Simulation summary

According to r²SCAN+rVV10, aluminum monotelluride (R-3m) has a magnetization M of 0.00 μB/atom.

At the DFT (r2SCAN) level, Al20Si4P15 (Pmma) shows a rigidity modulus of 40 GPa and a Young's modulus of 103 GPa.